First-principles data

ordered Hf0.5Zr0.5O2 in No. 7, La–N defect pair (La_Zr–N_O), polar orthorhombic phase, Hf and Zr in alternate (001) planes, charge +1, spin 1/2, on the O site with 2 Hf and 2 Zr at a mean 2.19 Å, about C1 symmetry, nucleus: O with 2 Zr at 2.01 to 2.24 Å and 1 Hf at 2.10 Å, 2.63 Å from the atom with the most spin by PBEsol on HSE06 geometries -> isotropic ¹⁷O hyperfine coupling a -4.94 MHz, axial ¹⁷O hyperfine coupling b (A∥ = a + 2b) -5.42 MHz, quadrupole coupling eQVzz/h of ¹⁷O 1.34 MHz, net spin on the atom (in its Voronoi cell) 0.035 electrons
cubic yttrium(III) oxide, Al–N defect pair (Al_Y–N_O), charge 0, spin 1/2, on the Y site with 6 O at a mean 2.28 Å, about C1 symmetry, nucleus: O with 3 Y at 2.17 to 2.20 Å, 2.83 Å from the atom with the most spin by DD-PBE0 on HSE06 geometries -> isotropic ¹⁷O hyperfine coupling a -12.6 MHz, axial ¹⁷O hyperfine coupling b (A∥ = a + 2b) -7.52 MHz, quadrupole coupling eQVzz/h of ¹⁷O 0.77 MHz, net spin on the atom (in its Voronoi cell) 0.045 electrons
monoclinic zirconium oxide in No. 14, Mg–N defect pair (Mg_Zr–N_O), charge +2, spin 1/2, on the O site with 3 Zr at a mean 2.09 Å, about C1 symmetry, nucleus: O with 1 N at 1.36 Å and 2 Zr at 2.17 to 2.28 Å, 1.36 Å from the atom with the most spin by r2SCAN on HSE06 geometries (remark: in a test radical the isotropic part was over 25% off the all-electron value) -> isotropic ¹⁷O hyperfine coupling a -18.0 MHz, axial ¹⁷O hyperfine coupling b (A∥ = a + 2b) -23.0 MHz
monoclinic HfO2 in P21/c, In on Hf's site next to N on O's site, charge -1, spin 1/2, on the O site with 3 Hf at a mean 2.08 Å, about C1 symmetry, nucleus: O with 4 Hf at 2.13 to 2.25 Å, 2.94 Å from the atom with the most spin by HSE06 (remark: this charge is never the stable one) -> isotropic ¹⁷O hyperfine coupling a -5.92 MHz, axial ¹⁷O hyperfine coupling b (A∥ = a + 2b) -2.51 MHz, quadrupole coupling eQVzz/h of ¹⁷O -0.66 MHz, field-gradient asymmetry η 0.32, net spin on the atom (in its Voronoi cell) 0.015 electrons, net s spin on the atom (in its PAW sphere) 0.001 electrons
monoclinic gallia, N–Zn defect pair (N_O–Zn_Ga), charge +2, spin 1, on the Ga site with 4 O at a mean 1.84 Å and the O site with 3 Ga at a mean 1.91 Å, about C1 symmetry, nucleus: O with 1 N at 1.27 Å and 1 Ga at 2.05 Å, 1.27 Å from the atom with the most spin by HSE06 (remark: the ground state is unsure) -> isotropic ¹⁷O hyperfine coupling a -21.6 MHz, axial ¹⁷O hyperfine coupling b (A∥ = a + 2b) 19.4 MHz, quadrupole coupling eQVzz/h of ¹⁷O -8.49 MHz, field-gradient asymmetry η 0.41, net spin on the atom (in its Voronoi cell) 0.428 electrons, net s spin on the atom (in its PAW sphere) 0.007 electrons
IGZO in No. 10, W–Zn defect pair (W_In–Zn_Ga), Ga and Zn ordered in rows, charge +1, spin 1/2, on the In site with 6 O at a mean 2.19 Å, about C1 symmetry, nucleus: O with 1 W at 1.99 Å, 1 Zn at 2.07 Å and 2 In at 2.23 Å, 1.99 Å from the atom with the most spin by PBEsol on HSE06 geometries -> isotropic ¹⁷O hyperfine coupling a -6.29 MHz, axial ¹⁷O hyperfine coupling b (A∥ = a + 2b) -4.75 MHz, quadrupole coupling eQVzz/h of ¹⁷O 0.78 MHz, net spin on the atom (in its Voronoi cell) 0.044 electrons
tetragonal strontium titanium oxide, Ir dopant on a Ti site (Ir_Ti), charge 0, spin 1/2, about C1 symmetry, nucleus: O with 2 Ti at 1.88 to 2.03 Å and 2 Sr at 2.67 to 2.69 Å, 4.44 Å from the atom with the most spin by r2SCAN on HSE06 geometries (remark: some of the distortion may be the host's own; in a test radical the isotropic part was over 25% off the all-electron value) -> isotropic ¹⁷O hyperfine coupling a -1.48 MHz, axial ¹⁷O hyperfine coupling b (A∥ = a + 2b) -1.57 MHz
alpha-Al2O3 in R-3c, Be on Al's site, charge +1, spin 1, about C1 symmetry, nucleus: O with 3 Al at 1.81 to 1.86 Å, 2.63 Å from the atom with the most spin by DD-PBE0 on HSE06 geometries -> isotropic ¹⁷O hyperfine coupling a -4.79 MHz, axial ¹⁷O hyperfine coupling b (A∥ = a + 2b) -3.26 MHz, quadrupole coupling eQVzz/h of ¹⁷O 3.42 MHz, net spin on the atom (in its Voronoi cell) 0.042 electrons
B1 magnesia, B–F defect pair (B_Mg–F_O), charge +1, spin 1/2, about Cs symmetry, nucleus: O with 6 Mg at 2.04 to 2.13 Å, 4.19 Å from the atom with the most spin, mean of 2 alike by r2SCAN on HSE06 geometries (remark: in a test radical the isotropic part was over 25% off the all-electron value) -> isotropic ¹⁷O hyperfine coupling a -5.75 MHz, axial ¹⁷O hyperfine coupling b (A∥ = a + 2b) -0.41 MHz
hexagonal La2O3 in P-3m1, Al on La's site next to Sr on La's site, charge 0, spin 1/2, about C1 symmetry, nucleus: O with 1 Al at 1.79 Å and 3 La at 2.49 to 3.24 Å, 2.74 Å from the atom with the most spin by HSE06 (remark: a lower, rearranged state exists) -> isotropic ¹⁷O hyperfine coupling a -17.8 MHz, axial ¹⁷O hyperfine coupling b (A∥ = a + 2b) -18.8 MHz, quadrupole coupling eQVzz/h of ¹⁷O 2.09 MHz, field-gradient asymmetry η 0.46, net spin on the atom (in its Voronoi cell) 0.111 electrons, net s spin on the atom (in its PAW sphere) 0.003 electrons
hafnon (hafnium orthosilicate), Y dopant on a Hf site (Y_Hf), charge 0, spin 1/2, about C1 symmetry, nucleus: O with 1 Si at 1.64 Å and 2 Hf at 2.14 to 2.26 Å, 2.66 Å from the atom with the most spin by HSE06 (remark: the defect's images may have set the spin's place) -> isotropic ¹⁷O hyperfine coupling a -5.30 MHz, axial ¹⁷O hyperfine coupling b (A∥ = a + 2b) -2.58 MHz, quadrupole coupling eQVzz/h of ¹⁷O 3.41 MHz, field-gradient asymmetry η 0.82, net spin on the atom (in its Voronoi cell) 0.013 electrons, net s spin on the atom (in its PAW sphere) 0.001 electrons
B4 zinc(II) oxide, Cu–In defect pair (Cu_Zn–In_Zn), charge +1, spin 1/2, about C1 symmetry, nucleus: O with 1 Cu at 1.93 Å and 3 Zn at 1.98 to 1.99 Å, 1.93 Å from the atom with the most spin by DD-PBE0 on HSE06 geometries -> isotropic ¹⁷O hyperfine coupling a -36.8 MHz, axial ¹⁷O hyperfine coupling b (A∥ = a + 2b) -15.0 MHz, quadrupole coupling eQVzz/h of ¹⁷O -1.75 MHz, net spin on the atom (in its Voronoi cell) 0.083 electrons